{"formula": "trigonal Ti2CN", "sg": "P3m1, No. 156", "xc": "LDA", "DOS near EF (about ±0.4 eV) [states/eV per atom]": 0.310}
{"formula": "orthorhombic Eu3CrB7", "sg": "Cmcm, No. 63", "xc": "PBE+U", "volume per atom [Å3/atom]": 12.7}
{"formula": "orthorhombic CsTlBrF2", "sg": "Imm2, No. 44", "xc": "r2SCAN+D3(BJ)", "remark": "doubtful", "average electron effective mass [m0]": 0.74}
{"formula": "orthorhombic CoPbGe2O7", "sg": "Cmcm, No. 63", "xc": "PBE+U", "ΔHf [eV per atom]": -1.62}
{"formula": "Ni", "sg": "Fm-3m", "case": "spins ferromagnetic", "xc": "GGA-PBE", "total magnetic moment per atom [μ_B/atom]": 0.66, "measured": "Ni (Fm-3m): saturation moment per atom = 0.62 μB (0 K)"}
{"formula": "trigonal ordered Hf0.25Zr0.25Ti0.5W2", "sg": "P3m1, No. 156", "case": "(0001) biaxial strain, ε∥ = +2.4%, ε⊥ = 0", "xc": "r²SCAN", "DOS near EF (about ±0.4 eV) [states/eV per atom]": 0.520, "energy relative to the unstrained structure [meV/atom]": 31.91, "mean biaxial stress (tension positive) [GPa]": 11.34}
{"formula": "SnSi6C7", "sg": "R3m", "xc": "LDA", "calculated E_gap [eV]": 0.71}
{"formula": "Zr2N2O", "sg": "P21/m", "case": "-3% biaxial strain in the (001) plane", "xc": "PBE0@PBE", "calculated lowest direct band-gap energy E_dir [eV]": 3.438}
{"formula": "monoclinic ScInYN3", "sg": "C2/m, No. 12", "xc": "PET-OMat-S (machine-learned potential)", "bulk elastic modulus [GPa]": 159}
{"formula": "MgI2", "case": "free-standing 2D crystal, uniaxial strain εyy = +0.8%, y in-plane and ⊥ shortest lattice vector", "xc": "GGA-PBEsol", "mean nearest-neighbour distance [Å]": 2.908, "z_max − z_min of the atomic positions [Å]": 3.328, "shortest I–neighbor distance in the first coordination shell [Å]": 2.908, "maximum first-shell I–neighbour separation r_max [Å]": 2.920, "in-plane transverse strain [%]": -0.205}
{"formula": "In4P3Sb", "sg": "Cm", "xc": "GFN1-xTB (tight binding)", "volume per atom [Å3/atom]": 28.2}
{"formula": "tetragonal SrHfO3", "sg": "P4mm, No. 99", "xc": "SCAN", "calculated E_gap [eV]": 4.29, "measured": "SrHfO3 (cubic perovskite, Pm-3m): band gap = 6.1 eV"}
{"formula": "rhombohedral ordered Mg0.6Zn0.4O", "sg": "R-3m, No. 166", "case": "biaxial ε∥ = -3%, (0001) plane", "xc": "LDA", "direction-averaged hole mass mh (harmonic mean) [m0]": 1.126}
{"formula": "hexagonal Ni2Ge", "sg": "P63/mmc, No. 194", "xc": "GGA-PBE", "crystallographic density Dx [g/cc]": 8.822, "mean nearest-neighbour distance [Å]": 2.399, "cell length a [Å]": 4.028, "lattice parameter c [Å]": 5.092, "first-shell ⟨d⟩ at the Ni site [Å]": 2.581, "measured": "a = 3.96 Å (NiAs type)"}
{"formula": "monoclinic ordered MgS0.25Se0.25Te0.5", "sg": "Cm, No. 8", "xc": "GGA-PBEsol", "calculated E_gap [eV]": 1.51}
{"formula": "Y2ScAlO6", "sg": "P-6m2", "case": "+1% biaxial strain in the (0001) plane", "xc": "GGA-PBE", "calculated lowest direct band-gap energy E_dir [eV]": 3.166}
{"formula": "In2SbAs", "sg": "P-4m2", "xc": "GGA-PBEsol", "remark": "without LO-TO splitting", "highest phonon wavenumber at q = 0 (without LO–TO splitting) [1/cm]": 196}
{"formula": "hexagonal Nb5P6", "sg": "P63/mcm, No. 193", "xc": "GGA-PBE", "crystallographic density Dx [g/cc]": 5.787, "mean nearest-neighbour distance [Å]": 2.508, "cell length a [Å]": 6.078, "lattice parameter c [Å]": 11.67, "average distance from the P site to its 5 nearest neighbors [Å]": 2.525}
{"formula": "tetragonal In2Te5", "sg": "I4/m, No. 87", "xc": "PET-OMAD-S (machine-learned potential)", "ΔHf [eV per atom]": -0.20, "measured": "In2Te5 (phase not stated): formation enthalpy = -175.3 kJ/mol (298.15 K)"}
{"formula": "PbMn3Cr4O12", "sg": "Im-3", "xc": "r²SCAN", "highest spin magnetic moment among all atomic sites [Bohr magnetons]": 3.830}
{"formula": "cubic CoNi3W8", "sg": "Pm-3m, No. 221", "xc": "GGA-PBE", "DOS near EF (about ±0.4 eV) [states/eV per atom]": 1.193, "spin polarisation near the Fermi level [%]": -10.95, "highest spin magnetic moment among all atomic sites [Bohr magnetons]": 1.077}
{"formula": "TiSSe", "case": "sheet", "xc": "GGA-PBEsol", "DOS near EF (about ±0.2 eV) [states/eV per atom]": 0.208}
{"formula": "trigonal CdZn5S6", "sg": "P3m1, No. 156", "xc": "PBEsol+U", "average electron effective mass [m0]": 0.17}
{"formula": "Sc5BN6", "sg": "P3m1", "xc": "rSCAN", "remark": "doubtful", "direction-averaged hole mass mh (harmonic mean) [m0]": 3.080}